Computed values

the gas-phase dissociation IrMeCl3 → IrCl3 + CH3 was studied in B2GP-PLYP-D3(BJ)//ωB97X-D3(BJ) (remark: not checked against measurements), where its bond dissociation energy D_0 equals 2.35 eV. gas-phase AsOCl fragmenting into AsO and atomic chlorine was studied in ωB97M-V//ωB97X-D3(BJ) (remark: not checked against measurements), where its bond dissociation energy D_0 equals 3.44 eV. gas-phase MoO₂(OH) fragmenting into MoO(OH) and atomic oxygen was studied in B2GP-PLYP-D3(BJ)//ωB97X-D3(BJ) (remark: not checked against measurements), where its bond dissociation energy D_0 equals 6.52 eV. gas-phase HfCl₃(NH₂) fragmenting into HfCl₂(NH₂) and atomic chlorine was studied in B2GP-PLYP-D3(BJ)//ωB97X-D3(BJ) (remark: not checked against measurements), where its bond dissociation energy D_0 equals 5.30 eV.